Calculated properties

crystal  system  functional  remark  result
GaAs (F-43m) with Ge on 6.25% of the As sites (1.4×10²¹ cm⁻³)  periodic array of neutral dopants, at the undoped r2SCAN lattice, no spin-orbit coupling  LAK on r2SCAN geometries  not checked against measurements  host-core-aligned shift of the valence band maximum (VBM) with doping 0.227 eV; remaining spectral weight at the top of the valence band 92 %; fraction of the valence band edge state on germanium 9.9 %; shift of the conduction band minimum on doping, referenced to the host atomic cores 0.148 eV; Bloch spectral weight of the CB edge 96 %; germanium character of the conduction band edge 2.2 %
InAs (F-43m) with Ge on 1.56% of the As sites (2.8×10²⁰ cm⁻³)  periodic array of neutral dopants, at the undoped r2SCAN+rVV10 lattice, no spin-orbit coupling  LAK on r2SCAN geometries  not checked against measurements  host-core-aligned shift of the valence band maximum (VBM) with doping 0.084 eV; remaining spectral weight at the top of the valence band 88 %; fraction of the valence band edge state on germanium 6.1 %; shift of the conduction band minimum on doping, referenced to the host atomic cores 0.037 eV; Bloch spectral weight of the CB edge 99 %; germanium character of the conduction band edge 0.7 %
rhombohedral InGaZnO4 (R3m) with Si substituting for 25% of the Ga (3.1×10²¹ dopants per cm³)  gallium and zinc occupying different crystal layers, neutral dopant superlattice, r2SCAN cell parameters of the undoped host, SOC excluded  TASK on r2SCAN geometries  not checked against measurements  host-core-aligned shift of the valence band maximum (VBM) with doping -0.150 eV; remaining spectral weight at the top of the valence band 96 %; fraction of the valence band edge state on silicon 0.1 %; shift of the conduction band minimum on doping, referenced to the host atomic cores -0.212 eV; Bloch spectral weight of the CB edge 97 %; silicon character of the conduction band edge 3.3 %
N-substituted diamond (Fd-3m, N/(N+C) = 1.56%, N content 2.8×10²¹ cm⁻³)  ordered doping, neutral 3m-symmetry centers, lattice parameters constrained to undoped r2SCAN values, excluding spin-orbit coupling  r²SCAN  not checked against measurements  host-core-aligned shift of the valence band maximum (VBM) with doping -0.033 eV; remaining spectral weight at the top of the valence band 96 %; fraction of the valence band edge state on nitrogen 3.7 %; spin splitting at the top of the valence band (E_minority − E_majority) 0.038 eV; shift of the conduction band minimum on doping, referenced to the host atomic cores -0.089 eV; Bloch spectral weight of the CB edge 81 %